GGA-PBE predicts that the (110) surface of MoC (space group F-43m) (11.5 Å film) has a near-Fermi-level density of states (DOS, window half-width ≈ 0.2 eV) of 0.541 states/eV per atom.
DFT-LDA gives alpha-molybdenum disilicide a near-Fermi-level density of states (DOS, window half-width ≈ 0.2 eV) of 0.088 states/eV per atom.
RPBE gives a slab model of the (010) surface of Cu2Al3 intermetallic (roughly 9 Å in thickness, a {331} face of the cubic parent, outermost aluminum substituted with magnesium) a near-Fermi-level density of states (DOS, window half-width ≈ 0.2 eV) of 0.411 states/eV per atom.
DFT-LDA gives the (100) surface plane of tetragonal lithium iron nickel oxide Li2FeNiO4 (space group No. 119) (3.9 Å thick) a near-Fermi-level density of states (DOS, window half-width ≈ 0.2 eV) of 0.428 states/eV per atom, a spin polarization ratio near the Fermi energy of -28.40 % and a largest local magnetic moment (spin contribution) of 2.480 μ_B.
GGA-PBEsol gives the (100) surface plane of monoclinic Ti2SiGe3 (space group No. 5) (8.7 Å thick) a near-Fermi-level density of states (DOS, window half-width ≈ 0.2 eV) of 0.563 states/eV per atom.
rev-vdW-DF2 predicts that a sheet of Ge2C3 (space group R3m) (1 layer) has a near-Fermi-level density of states (DOS, window half-width ≈ 0.2 eV) of 0.124 states/eV per atom.
r²SCAN predicts that the (100) surface plane of orthorhombic AgCu2Sn intermetallic (space group No. 31) (6.7 Å thick) has a near-Fermi-level density of states (DOS, window half-width ≈ 0.2 eV) of 0.367 states/eV per atom.
GGA-PBEsol predicts that the (001) surface plane of monoclinic Ru2Rh intermetallic (space group No. 15) (10.6 Å thick) has a near-Fermi-level density of states (DOS, window half-width ≈ 0.2 eV) of 1.199 states/eV per atom.
PBE+D3(BJ) predicts that an atomically thin sheet of monoclinic vanadium tin sulfide VSnS4 (space group No. 10) (1-layer slab) has a near-Fermi-level density of states (DOS, window half-width ≈ 0.2 eV) of 0.444 states/eV per atom, a spin polarization ratio near the Fermi energy of 70.68 % and a largest local magnetic moment (spin contribution) of 0.823 μ_B.
GGA-PBE predicts that C54 titanium disilicide (space group No. 70) has a near-Fermi-level density of states (DOS, window half-width ≈ 0.2 eV) of 0.367 states/eV per atom.
GGA-PBEsol predicts that the (100) surface of VS2 (space group P42/mnm) (17.0 Å film) has a near-Fermi-level density of states (DOS, window half-width ≈ 0.2 eV) of 0.816 states/eV per atom.
GGA-PBEsol predicts that monoclinic TiTaGe2Si2 (space group No. 5) has a near-Fermi-level density of states (DOS, window half-width ≈ 0.2 eV) of 0.283 states/eV per atom.